DFT results

| Compound | Symmetry | Method | Result | measured |
|---|---|---|---|---|
| BiGaO3 | Pcca | r²SCAN | mass per unit volume 7.79 g cm⁻³; decomposition energy ΔEd (compound minus competing phases) 16 meV per atom; cohesive energy (E_coh) 4.41 eV/atom | - |
| Rb2LaNb2O7Cl | P4/mmm | r²SCAN | mass per unit volume 4.69 g cm⁻³; decomposition energy ΔEd (compound minus competing phases) 19 meV per atom; cohesive energy (E_coh) 5.99 eV/atom | - |
| magnesium nickel oxide MgNi2O3 | Immm | r2SCAN+rVV10 | mass per unit volume 5.82 g cm⁻³; decomposition energy ΔEd (compound minus competing phases) 9 meV per atom; cohesive energy (E_coh) 5.19 eV/atom | - |
| Heusler Co2FeGe | - | r²SCAN | mass per unit volume 8.83 g cm⁻³; decomposition energy ΔEd (compound minus competing phases) -23 meV per atom; cohesive energy (E_coh) 4.69 eV/atom; Fermi-level density of states 0.15 per eV per atom | - |
| Cu2GaBSe4 | I-4 | r²SCAN | mass per unit volume 5.63 g cm⁻³; decomposition energy ΔEd (compound minus competing phases) 36 meV per atom; cohesive energy (E_coh) 3.74 eV/atom | - |
| lanthanum yttrium oxide La3YO6 | R-3 | r²SCAN | mass per unit volume 5.71 g cm⁻³; decomposition energy ΔEd (compound minus competing phases) 4 meV per atom; cohesive energy (E_coh) 7.02 eV/atom | - |
| CaIn2P2 | P63/mmc | r2SCAN+rVV10 | mass per unit volume 4.49 g cm⁻³; decomposition energy ΔEd (compound minus competing phases) -68 meV per atom; cohesive energy (E_coh) 3.69 eV/atom | - |
| LiPd4Cd8 intermetallic | I4/mmm | r²SCAN | mass per unit volume 8.66 g cm⁻³; decomposition energy ΔEd (compound minus competing phases) 27 meV per atom; cohesive energy (E_coh) 2.38 eV/atom; Fermi-level density of states 0.36 per eV per atom | - |
| ZrSi2O6 | C2/c | r²SCAN | mass per unit volume 3.50 g cm⁻³; decomposition energy ΔEd (compound minus competing phases) 58 meV per atom; cohesive energy (E_coh) 6.79 eV/atom | - |
| cesium yttrium fluoride CsY2F7 | Cmmm | r²SCAN | mass per unit volume 4.16 g cm⁻³; decomposition energy ΔEd (compound minus competing phases) 10 meV per atom; cohesive energy (E_coh) 5.70 eV/atom | - |
| hafnium tantalum selenide HfTaSe4 | P3m1 | r2SCAN+rVV10 | mass per unit volume 7.79 g cm⁻³; decomposition energy ΔEd (compound minus competing phases) 50 meV per atom; cohesive energy (E_coh) 5.50 eV/atom; Fermi-level density of states 0.09 per eV per atom | - |
| TaNbAl6 | P4/mmm | r²SCAN | mass per unit volume 5.76 g cm⁻³; decomposition energy ΔEd (compound minus competing phases) -1 meV per atom; cohesive energy (E_coh) 4.92 eV/atom; Fermi-level density of states 0.14 per eV per atom | - |
| LuGa3 | Pm-3m | r²SCAN | mass per unit volume 8.84 g cm⁻³; decomposition energy ΔEd (compound minus competing phases) -25 meV per atom; cohesive energy (E_coh) 3.71 eV/atom; Fermi-level density of states 0.41 per eV per atom | - |
| La2(CN2)3 | C2/c | r²SCAN | mass per unit volume 4.27 g cm⁻³; decomposition energy ΔEd (compound minus competing phases) 22 meV per atom; cohesive energy (E_coh) 6.30 eV/atom | - |
| rubidium indium oxide RbInO2 | R-3m | r²SCAN | mass per unit volume 6.22 g cm⁻³; decomposition energy ΔEd (compound minus competing phases) -53 meV per atom; cohesive energy (E_coh) 3.94 eV/atom | - |
| strontium gallium oxide Sr3Ga2O6 | I4/mmm | r²SCAN | mass per unit volume 5.53 g cm⁻³; decomposition energy ΔEd (compound minus competing phases) 16 meV per atom; cohesive energy (E_coh) 5.20 eV/atom | - |
| gallium aluminum nitride GaAlN2 | P3m1 | r2SCAN+rVV10 | mass per unit volume 4.77 g cm⁻³; decomposition energy ΔEd (compound minus competing phases) 8 meV per atom; cohesive energy (E_coh) 5.28 eV/atom | - |
| hafnium | Fm-3m | r²SCAN | mass per unit volume 13.21 g cm⁻³; decomposition energy ΔEd (compound minus competing phases) 85 meV per atom; cohesive energy (E_coh) 6.28 eV/atom; Fermi-level density of states 1.34 per eV per atom | Hf (P63/mmc): cohesive energy 619 kJ/mol, or 6.42 eV per atom (atomisation enthalpy); Hf (hexagonal, P63/mmc): density 13.31 g/cm³ (298 K) |
| holmium nickel antimonide Ho5Ni2Sb | I4/mcm | r²SCAN | mass per unit volume 9.36 g cm⁻³; decomposition energy ΔEd (compound minus competing phases) 9 meV per atom; Fermi-level density of states 0.76 per eV per atom | - |
| vanadium gallium nitride V6Ga2N | I4/mmm | r²SCAN | mass per unit volume 6.66 g cm⁻³; decomposition energy ΔEd (compound minus competing phases) 12 meV per atom; cohesive energy (E_coh) 4.82 eV/atom; Fermi-level density of states 0.59 per eV per atom | - |
| Y6Cu2In intermetallic | Immm | r²SCAN | mass per unit volume 5.35 g cm⁻³; decomposition energy ΔEd (compound minus competing phases) 11 meV per atom; cohesive energy (E_coh) 4.15 eV/atom; Fermi-level density of states 0.75 per eV per atom | - |
| indium aluminum oxide In2Al4O9 | P-3c1 | r²SCAN | mass per unit volume 5.42 g cm⁻³; decomposition energy ΔEd (compound minus competing phases) 79 meV per atom; cohesive energy (E_coh) 5.73 eV/atom | - |
| Ba2YTaO6 | I4/m | r²SCAN | mass per unit volume 7.05 g cm⁻³; decomposition energy ΔEd (compound minus competing phases) -85 meV per atom; cohesive energy (E_coh) 6.80 eV/atom | - |
| manganese iron phosphide Mn3FeP4 | Pm | r²SCAN | mass per unit volume 5.93 g cm⁻³; decomposition energy ΔEd (compound minus competing phases) 4 meV per atom; cohesive energy (E_coh) 4.01 eV/atom; Fermi-level density of states 0.36 per eV per atom | - |
| beta-K2SO4-type barium orthosilicate | - | r²SCAN | mass per unit volume 5.44 g cm⁻³; decomposition energy ΔEd (compound minus competing phases) -76 meV per atom; cohesive energy (E_coh) 6.14 eV/atom | density 5.4 g/cm³ |
| orthorhombic zinc germanium nitride | - | r2SCAN+rVV10 | mass per unit volume 6.12 g cm⁻³; decomposition energy ΔEd (compound minus competing phases) -235 meV per atom; cohesive energy (E_coh) 4.23 eV/atom | - |
| NiAs-type titanium monoantimonide | - | r²SCAN | mass per unit volume 6.39 g cm⁻³; decomposition energy ΔEd (compound minus competing phases) -54 meV per atom; cohesive energy (E_coh) 4.18 eV/atom; Fermi-level density of states 0.77 per eV per atom | - |
| CuGePSe | Pca2_1 | r²SCAN | mass per unit volume 5.04 g cm⁻³; decomposition energy ΔEd (compound minus competing phases) 4 meV per atom; cohesive energy (E_coh) 3.64 eV/atom | - |
| Sr4As2O | I4/mmm | r2SCAN+rVV10 | mass per unit volume 4.52 g cm⁻³; decomposition energy ΔEd (compound minus competing phases) -44 meV per atom; cohesive energy (E_coh) 4.27 eV/atom | - |
| rock-salt zirconium nitride | Fm-3m | r²SCAN | mass per unit volume 7.25 g cm⁻³; cohesive energy (E_coh) 7.18 eV/atom; Fermi-level density of states 0.325 per eV per atom | density 7.349 g/cm³ (NaCl type, X-ray density), cohesive energy 335 kcal/mol |
| downeyite (selenium dioxide) | - | r2SCAN+rVV10 | mass per unit volume 4.24 g cm⁻³; decomposition energy ΔEd (compound minus competing phases) -198 meV per atom; cohesive energy (E_coh) 3.55 eV/atom | density 4.15 g/cm³ (downeyite) |
| lanthanum technetium germanide LaTc2Ge2 | C2/m | r²SCAN | mass per unit volume 8.24 g cm⁻³; decomposition energy ΔEd (compound minus competing phases) -8 meV per atom; cohesive energy (E_coh) 5.41 eV/atom; Fermi-level density of states 0.43 per eV per atom | - |